Calculated properties

We ran PBEsol on As1 Bi2 Na3 Sr3 Zn3 [#44] and found that its isotropic shear modulus μ (Hill approximation) is 15.71 GPa, its polycrystalline Young's modulus (Hill) is 40.19 GPa, its maximum phonon frequency at Γ (simulation cell) is 166.2 cm-1, its formation energy referenced to the F4̄3m phases of NaSrZnBi and NaSrZnAs is -6.789 meV atom⁻¹, its Poisson's ratio (Hill) is 0.279 and its polycrystalline longitudinal elastic wave velocity vl is 3.133 km s⁻¹.

We ran PET-OMAD-S (machine-learned potential) on Hf1 Mo2 P4 Ta1 [#25] and found that its isotropic shear modulus μ (Hill approximation) is 112.5 GPa, its polycrystalline Young's modulus (Hill) is 282.2 GPa, its Poisson's ratio (Hill) is 0.254, its polycrystalline longitudinal elastic wave velocity vl is 6.096 km s⁻¹, its polycrystalline transverse sound velocity is 3.500 km s⁻¹ and its Debye characteristic temperature from elastic data is 466.6 K.

We ran PET-OMAD-S (machine-learned potential) on MoRuAg [I4mm] and found that its isotropic shear modulus μ (Hill approximation) is 54.67 GPa, its polycrystalline Young's modulus (Hill) is 147.0 GPa, its stiffness matrix element C11 is 220.7 GPa, its stiffness matrix element C12 is 84.54 GPa, its stiffness matrix element C13 is 157.8 GPa and its stiffness matrix element C33 is 226.6 GPa.

We ran SevenNet-l3i5 (machine-learned potential) on Ga7P3Bi3Sb [R3m] and found that its isotropic shear modulus μ (Hill approximation) is 19.27 GPa, its polycrystalline Young's modulus (Hill) is 51.11 GPa, its stiffness matrix element C11 is 71.77 GPa, its stiffness matrix element C12 is 35.58 GPa, its stiffness matrix element C13 is 34.82 GPa and its stiffness matrix element C33 is 88.86 GPa.